Simulation summary

formula & case & functional & remark & result \\
\hline
SiO$_{2}$(101) surface (α-cristobalite) bearing 4.9 OH/nm² as single silanols & reaction O-WCl3(OH)* + H2O → O-WCl2(OH)2* + HCl (co-reactant's ligand exchange; following O-H* + WCl5 → O-WCl4* + HCl and then O-WCl4* + H2O → O-WCl3(OH)* + HCl; the grafted W is bonded to one O and one OH of the surface), 1.63 nm² cell & ωB97M-V//r²SCAN+rVV10 & not checked against measurements & adsorption energy before reaction, E(adsorbed) − E(separated) -1.17 eV; energy of reaction between isolated reactants and isolated products 0.24 eV; energy of reaction from isolated reactants to isolated products, at the best site identified 0.14 eV; ΔE$_{rxn}$ from the separated reactants to the adsorbed products, prior to desorption -0.15 eV; desorption energy E$_{des}$ (gaseous product) 0.39 eV \\
Si(100)-(2×1), with one H on each dimer atom & reaction Si-H* + BMe3 → Si-BMe2* + CH4 (ligand exchange on a hydrogen-ended surface), 1.18 nm² cell & HSE06-D3(BJ)//r²SCAN+rVV10 with a ωB97M-V cluster correction & not checked against measurements & E(pre-reaction complex) − E(surface) − E(gas-phase reactant) -0.34 eV; E(separated products) − E(separated reactants) -0.18 eV; energy of the adsorbed products relative to the separated reactants, prior to desorption -0.33 eV; desorption energy of the gaseous byproduct 0.15 eV \\
Ge(110) surface covered with adsorbed chlorine & reaction PH3(g) + Cl* → PH2* + HCl(g) (exchange with a surface group; the two bonds swap partners) at a surface Ge atom, 1.36 nm² cell & RPBE//r²SCAN+rVV10 & not checked against measurements; includes the strain of a crowded layer & adsorption energy before reaction, E(adsorbed) − E(separated) 0.03 eV; energy of reaction between isolated reactants and isolated products 0.18 eV; ΔE$_{rxn}$ from the separated reactants to the adsorbed products, prior to desorption 0.22 eV; desorption energy E$_{des}$ (gaseous product) -0.04 eV \\
hydroxylated m-ZrO$_{2}$(-111) (4.5 bridging OH nm⁻²) & reaction O-H* + Si2Cl6 → O-Si(SiCl3)Cl2* + HCl (first ligand exchange; SiCl3 = trichlorosilyl), 1.33 nm² cell & RPBE//r²SCAN+rVV10 & not checked against measurements; includes a rearrangement of the surface & E(pre-reaction complex) − E(surface) − E(gas-phase reactant) -0.26 eV \\
clean GaAs(001)-(2×4)β2 & reaction Sb(CH3)3(g) → Sb(CH3)2* + CH3* (dissociative adsorption; Sb(CH3)2 goes to the As atom and CH3 to the Ga atom) at a threefold atom at the trench's edge and the dimer atom that it bears (bare Ga and bare As), 2.55 nm² cell & r²SCAN+rVV10 & not checked against measurements & adsorption energy before reaction, E(adsorbed) − E(separated) -1.21 eV; product energy referenced to the separated reactants -1.42 eV \\
β-Si$_{3}$N$_{4}$(0001) surface with 6.0 NH$_{2}$/nm² and 6.0 NH/nm² & reaction N-SiH2(NH2)* + NH3 → N-SiH(NH2)2* + H2 (co-reactant's ligand exchange; following N-H* + SiH2(NEt2)2 → N-SiH2(NEt2)* + HNEt2 and then N-SiH2(NEt2)* + NH3 → N-SiH2(NH2)* + HNEt2; the grafted Si is bonded to one NH of the surface), 1.50 nm² cell & RPBE//r²SCAN+rVV10 & not checked against measurements & E(pre-reaction complex) − E(surface) − E(gas-phase reactant) -0.04 eV; E(separated products) − E(separated reactants) -0.27 eV; energy of reaction ΔE$_{r}$ at the most favourable site studied (reactants and products both separated) -0.27 eV; energy of the adsorbed products relative to the separated reactants, prior to desorption -0.26 eV; desorption energy of the gaseous byproduct -0.01 eV \\
In$_{2}$O$_{3}$(111) (bixbyite, Ia-3, fluorinated surface, 3.4 F/nm²) & ligand transfer F* + HCOOH → HCOO* + HF, which hands HCOO to a top In atom (originally bonded to 3 O and 3 F), 1.78 nm² cell & HSE06-D3(BJ)//r²SCAN+rVV10 & not checked against measurements; the reagent may bind far more strongly at the surface's O & E$_{ads}$ of the reactant prior to reaction (more negative = stronger binding) -1.00 eV \\
α-Al$_{2}$O$_{3}$(0001), hydroxylated, 15.3 bridging OH groups/nm² & reaction O-H* + NiCp2 → O-Ni(C5H5)* + CpH (first ligand exchange), 1.37 nm² cell & RPBE//r²SCAN+rVV10 & not checked against measurements & adsorption energy before reaction, E(adsorbed) − E(separated) 0.23 eV; energy of reaction between isolated reactants and isolated products 1.78 eV; energy of reaction from isolated reactants to isolated products, at the best site identified 0.88 eV; ΔE$_{rxn}$ from the separated reactants to the adsorbed products, prior to desorption 1.91 eV; desorption energy E$_{des}$ (gaseous product) -0.12 eV \\